compound, symmetry, system, functional, remark, result
FeCoGe4, Cmmm, -, PET-OMat-S (machine-learned potential), -, mean atomic volume 17.0 Å^3/atom
Co2PdPt, P-1, -, DFT-PBEsol, -, average distance from Pd to its 13 nearest neighbors 2.689 angstrom
(101) CaFe2Si2 surface, I4/mmm, slab thickness = 3.6 Å, DFT-r2SCAN, -, surface energy 1.68 J/m²
CsMnTe2, P-1, "neutral v_Te defect (3-fold site), 32-atom supercell", DFT-PBEsol, "doubtful: the moment doesn't fit the electron count, so bands are partly filled on this k-mesh", total magnetic moment per cell 1.333 μ_B; largest atomic spin magnetic moment 3.853 μ_B
(11-20) RhCoNiAl3 surface, P3m1, slab thickness = 6.1 Å, DFT-PBEsol, -, mean nearest-neighbour distance 2.449 angstrom; vertical distance between the film's topmost and bottommost nuclei 4.340 angstrom; shortest nearest-neighbor distance 2.387 angstrom
ScIn2AlN4, P2/m, "C_N defect (next to 2 Al, 3 In and 1 Sc), site fraction 1/16", MS0, doubtful: it includes the strain energy of another functional's geometry, substitution energy E_sub 3.40 eV
D019 Fe3Ga, P63/mmc, "Ni substituting for Ga, 1 in 6", DFT-HSE06, -, electronic density of states near the Fermi level (within about 0.4 eV) 0.389 states/eV per atom; spin polarization near the Fermi level -45.45 %; total magnetic moment per cell 49.95 μ_B; largest atomic spin magnetic moment 2.943 μ_B
K2Y2Si2SeS7, P1, -, DFT-HSE06, -, formation energy -1.55 eV/atom